First-principles data

At the r2SCAN level, O on Ge's site in diamond-cubic Ge (space group Fd-3m) (in its lowest form at each charge) shows a P_min (q = -1, E_F at VBM), lowest principal value of the elastic dipole tensor P_ij (P > 0 for expansion) of -12.2 eV, an intermediate principal component of the defect elastic dipole in charge state -1, Fermi energy at the valence-band maximum, positive for a defect that expands the host of -5.0 eV and a maximum principal elastic dipole, charge -1, E_F − E_VBM = 0 (positive for expansion) of 2.9 eV.

According to RPBE//rev-vdW-DF2, the reaction SiH3N(CH3)2* → N(CH3)2* + SiH3* on Si-terminated ZrSi2(021) (axes c < a < b) (remark: not checked against measurements) has a ΔE_rxn (species adsorbed separately) of -1.23 eV.

At the a collision-limit estimate on r2SCAN-D4//PBE0-D3(BJ) level, the gas-phase reaction [GaMe2Cl]2 → 2 GaMe2Cl (remark: not checked against measurements) shows an upper limit of log10 k∞ (k∞ in s⁻¹) at 200 °C of 6.6, an upper limit of log10 k∞ (k∞ in s⁻¹) at 300 °C of 8.7 and an upper limit of log10 k∞ (k∞ in s⁻¹) at 400 °C of 10.1.

According to RPBE//rev-vdW-DF2, the Langmuir–Hinshelwood reaction of H2O* with O* giving 2 OH* on Al/Ir-terminated IrAl(110) (remark: not checked against measurements) has a ΔE_rxn (species adsorbed separately) of 0.02 eV.

According to B2GP-PLYP-D3(BJ)//ωB97X-D3(BJ), the gas-phase electron-impact dissociative ionization Mo(CO)(PF3) + e⁻ → CO⁺ + Mo(PF3) + 2e⁻ (remark: not checked against measurements; a ground state's spin is unsure) has a thermochemical threshold E_th(0 K) of 16.14 eV.

At the B2GP-PLYP-D3(BJ)//ωB97X-D3(BJ) level, the gas-phase dissociative ionization e⁻ + AsF → As + F⁺ + 2 e⁻ (remark: not checked against measurements) shows a thermochemical threshold E_th(0 K) of 21.54 eV.

At the transition-state theory on HSE06-D3(BJ)//r2SCAN+rVV10 level, the reaction O-H* + AlMe2(OiPr) → O-AlMe2* + iPrOH (AlMe2(OiPr) = isopropoxodimethylaluminium) at a full inhibitor layer of acetylacetone (enol) (bound by Hacac + OH* → C5H7O2* + H2O; 3.6 per nm²), less one molecule per cell, on amorphous Al2O3 with 7.2 OH per nm² (1.11 nm² cell, gas at 10 Pa) (remark: not checked against measurements; from a constrained structure, not a true saddle; one patch of a glass that a learned potential made; the slab has a lower form; with estimated vibrations) shows an Arrhenius activation energy E_a with the adsorbed state as initial state, T = 250 °C of 0.55 eV, a base-10 logarithm of the unimolecular rate constant from the adsorbed state in s⁻¹ at 250 °C of 8.6 and a log10 of the reaction probability per impingement at T = 250 °C of -0.7.

According to r2SCAN, an SnS-type monolayer of SnSe (at -4% biaxial strain, relaxed from a polar start) (remark: not checked against measurements) has a σ_AC (2D stress along armchair, positive for tension) of -1.48 N/m and a 2D stress σ along the zigzag direction (σ > 0 for tension) of -2.50 N/m.

According to HSE06 ΔSCF on r2SCAN geometries, a nearest-neighbor Si_B–v_N pair in c-BN (charge +2, atom: N with 3 B at 1.56 to 1.59 Å and 1 Si at 1.74 Å, 1.7 Å from the defect) (remark: such values missed their lab check) has a N 1s XPS chemical shift relative to the defect-free host of 1.26 eV.

At the PBEsol level, polar Pca2₁ Hf0.5Zr0.5O2 containing Ga on 6.25% of cation sites together with compensating O-site vacancies on 1.56% of O sites ((001) thin film under +1% epitaxial strain, equal biaxial, one Hf15Zr15Ga2O63 SQS supercell, single-domain, Cartesian 1 along the longest lattice vector of the polar cell, 3 along +P with fluorite as the zero of polarization) (remark: not checked against measurements) shows an effective d33 of a film clamped by its substrate, along the film normal of -4.18 pm/V.

At the ωB97X-D3(BJ) level, gaseous Rh(hfac)(C2H4)2 (name: bis(ethylene)(hexafluoroacetylacetonato)rhodium) shows a ZPE of 4.871 eV.

According to PBEsol + defect scattering theory, Cl on Al's site in Al3Ti (space group I4/mmm) (the 2b Al site, D022 structure) (remark: not checked against measurements) has a Δρ_0,avg/c in the dilute limit of 17.4 μΩ cm per at.%.

At the RPBE level, the Σ5 (110)/(7-10)[001] asymmetric tilt grain boundary in bcc Mo (remark: not checked against measurements) shows an ideal work of separation of 3.65 J/m2.

At the scalar-relativistic Hartree-Fock level, an isolated neutral Li–Re atom pair (lowest-lying state found, measured from the free-atom dissociation limit) (remark: not checked against measurements) shows a two-body interaction energy at 0.125 Å separation of 9390.0 eV, a two-body interaction energy at 0.15 Å separation of 6688.3 eV, a two-body interaction energy at 0.2 Å separation of 3692.2 eV, a two-body interaction energy at 0.25 Å separation of 2241.7 eV, a two-body interaction energy at 0.3 Å separation of 1465.9 eV and a two-body interaction energy at 0.35 Å separation of 1004.8 eV.

At the PBEsol level, Ti in the symmetric tilt Σ3(112)/[1-10] GB of fcc Cu (A = 0.63 nm² per solute) (remark: only its sign in r2SCAN was checked against measurements) shows a change in Griffith work of interfacial separation per solute atom (Rice-Wang, negative if embrittling), solute at the energetically preferred site on either fracture surface of 0.07 eV.

At the ωB97M-V//PBE0-D3(BJ) level, the gas-phase reaction Ti(NEt2)4 → Ti(NHEt)(NEt2)3 + C2H4 (remark: not checked against measurements) shows an enthalpy of reaction at 298 K of 70.2 kJ mol⁻¹, a Gibbs free energy of reaction at 298 K and 1 bar of 18 kJ mol⁻¹, a Gibbs free energy of reaction at 500 K and 1 bar of -17 kJ mol⁻¹ and a Gibbs free energy of reaction at 700 K and 1 bar of -52 kJ mol⁻¹.